First-principles data

With r2SCAN+rVV10, we obtain for the reaction Ru(dmbd)(CO)3 → Ru(dmbd)(CO)3* (between the inhibitors; Ru(dmbd)(CO)3 = tricarbonyl(2,3-dimethylbutadiene)ruthenium) at a full inhibitor layer of butanal (bound by butanal → C4H7O* + ½ H2; 3.8 per nm²), less one molecule per cell, on clean ruthenium (0001) surface (A = 1.57 nm² per cell) (remark: not checked against measurements; the inhibitors move aside, over an unknown barrier) a reaction energy (from the separated reactants to the adsorbed products) of -3.14 eV.

Calculations on the elementary step HF(ads) + O(ads) → OH(ads) + F(ads) on Ir(111) with rev-vdW-DF2 (remark: not checked against measurements) yield a reaction energy (each species adsorbed separately) of 0.18 eV.

With optB88-vdW//rev-vdW-DF2, we obtain for the reaction CH2CH(CH2)O* → CH2CHCH2* + O* on Mo(110) (remark: not checked against measurements) a reaction energy (each species adsorbed separately) of -1.90 eV.

Calculations on the reaction Al-O + HCl → Al-Cl + H-O of one molecule with one Al-O bond in amorphous phase of Al2O3 (for one 1.77 Å Al–O bond chosen for its low-energy transition state, attacked Al coordinated by 4 O, leaving O by 3 Al, Al–O–Al angles 91° and 138° to that bond) with r2SCAN+rVV10 (remark: this method missed its lab check on reaction energies; a learned potential made the glass; other bonds change too; the search is unsure in glasses with a metal; the molecule falls apart with next to no barrier; the attacked bond doesn't fully break) yield a reaction energy (from the free gas and the empty glass, negative if favourable) of -0.20 eV.

With r2SCAN+rVV10//rev-vdW-DF2, we obtain for the reaction RhCp(CO)* → Rh(CO)* + (Cp)* on Rh(211) (remark: this method puts whole depositions too far uphill; the slab's lower magnetic state isn't used) a reaction energy (each species adsorbed separately) of 0.03 eV.

With ωB97M-V//r2SCAN+rVV10, we obtain for the etch step (*Br)2(*O)2HfBr2 → the surface without it + HfBr4(g) (HfBr4 leaving; once the site has reacted with 4 HBr) on bare amorphous HfO2 (1.19 nm² cell) (remark: not checked against measurements; it's only for a move to another site; one patch of a glass that a learned potential made) a reaction energy (to the adsorbed products, before desorption) of 0.40 eV.

With HSE06-D3(BJ)//r2SCAN+rVV10, we obtain for the reaction O-MoCl2(OH)2* + H2O → O-MoCl(OH)3* + HCl (co-reactant's ligand exchange; following O-H* + MoCl5 → O-MoCl4* + HCl and then O-MoCl4* + H2O → O-MoCl3(OH)* + HCl and then O-MoCl3(OH)* + H2O → O-MoCl2(OH)2* + HCl; the grafted Mo is bonded to one O of the surface) on OH-terminated α-cristobalite SiO2(101), 4.9 single SiOH/nm² (A = 1.63 nm² per surface cell) (remark: not checked against measurements; other bonds change too) a reaction energy (from the separated reactants to the separated products) of 0.28 eV, a reaction energy (from the separated reactants to the adsorbed products, before desorption) of -0.13 eV and a desorption energy of the gaseous product of 0.41 eV.

With rev-vdW-DF2, we obtain for the transfer of one hydrogen atom from adsorbed MoO(NH2)Cl to the Mo/N-terminated β-Mo2N(001) surface to leave adsorbed MoO(NH)Cl (remark: this method puts whole depositions too far uphill) a reaction energy (each species adsorbed separately) of 0.20 eV.

Calculations on the reaction HfCpCl3 → Hf(C5H5)Cl2* + Cl* (HfCpCl3 = trichloro(cyclopentadienyl)hafnium) at a full inhibitor layer of bis(dimethylamino)dimethylsilane (bound by SiMe2(NMe2)2 → SiC4H12N* + C2H6N*; 1.3 per nm²), less one molecule per cell, on clean tungsten (110) surface (A = 1.48 nm² per cell) with r2SCAN+rVV10 (remark: not checked against measurements) yield a reaction energy (from the separated reactants to the adsorbed products) of -2.84 eV.

With rev-vdW-DF2//r2SCAN+rVV10, we obtain for the reaction Cl* + Ge2H6 → H* + GeH2(GeH3)Cl on Si(100)-2×1:Cl, with a single Cl on every dimer atom (A = 1.18 nm² per cell) (remark: not checked against measurements) a reaction energy (from the separated reactants to the adsorbed products) of 0.14 eV, a reaction energy (from the separated reactants to the separated products) of 0.21 eV and a desorption energy of the gaseous product of 0.07 eV.

With optB88-vdW//rev-vdW-DF2, we obtain for the reaction C2H5* → CH3* + CH2* on Si-terminated MnP-type RhSi(011) (axes b < a < c) (remark: not checked against measurements) a reaction energy (each species adsorbed separately) of 0.31 eV.

Calculations on the reaction Ru(dmbd)(CO)3 → RuC9H10O3(NH2)* (in which the surface's Si-N bond parts, with what it took from the surface in brackets; Ru(dmbd)(CO)3 = tricarbonyl(2,3-dimethylbutadiene)ruthenium) at a full inhibitor layer of acetic acid (bound by AcOH + NH2* → C2H3O2* + NH3; 4.3 per nm²), less one molecule per cell, on a-Si3N4 with 4.3 NH2/nm² and 4.3 NH/nm² (A = 1.16 nm² per cell) with optB88-vdW//r2SCAN+rVV10 (remark: not checked against measurements; its edge-sharing tetrahedra may be unusually reactive; one patch of a glass that a learned potential made; the slab has a lower form) yield a reaction energy (from the separated reactants to the adsorbed products) of -0.71 eV.

Calculations on splitting of SiF3N(CH3)2* into N(CH3)2* + SiF3* on the mixed nickel/silicon-terminated NiSi(111) surface with optB88-vdW//rev-vdW-DF2 (remark: not checked against measurements) yield a reaction energy (each species adsorbed separately) of -0.81 eV.

Calculations on the reaction RuCpEt(CO)2 → Ru(C5H5)Et(CO)* + CO (RuCpEt(CO)2 = dicarbonyl(cyclopentadienyl)(ethyl)ruthenium) on AlN(0001) with 75% of the surface Al atoms bearing NH2 and 25% bearing NH3 (A = 1.00 nm² per cell) with r2SCAN+rVV10 (remark: not checked against measurements; the polar slab has an unscreened field) yield a reaction energy (from the separated reactants to the adsorbed products) of 1.09 eV, a reaction energy (from the separated reactants to the separated products) of 1.28 eV and a desorption energy of the gaseous product of 0.19 eV.

With RPBE//rev-vdW-DF2, we obtain for the surface reaction SiH2I* → SiH2* + I* on the Si-terminated PtSi(011) surface (axes b < a < c) (remark: not checked against measurements) a reaction energy (each species adsorbed separately) of -0.16 eV.

With r2SCAN+rVV10//rev-vdW-DF2, we obtain for the reaction SiFI3* → SiI3* + F* on Si-terminated tetragonal MoSi2(112) (remark: not checked against measurements; an adsorbate has partly split) a reaction energy (each species adsorbed separately) of -0.52 eV.

Calculations on the bond scission of adsorbed CH2CCH that gives CH2CC* and H* on copper (111) with r2SCAN+rVV10//rev-vdW-DF2 (remark: not checked against measurements) yield a reaction energy (each species adsorbed separately) of 0.25 eV.

With rev-vdW-DF2, we obtain for the reaction cyclo[CH(SiCl2)CHCHCHCH]* → cyclo[CH(SiCl)CHCHCHCH]* + Cl* on Si-terminated TaSi2(10-12) (remark: not checked against measurements) a reaction energy (each species adsorbed separately) of -0.17 eV.

With rev-vdW-DF2, we obtain for the reaction H2O* → OH* + H* on Al/Sc-terminated Al3Sc(111) (remark: not checked against measurements) a reaction energy (each species adsorbed separately) of -1.19 eV.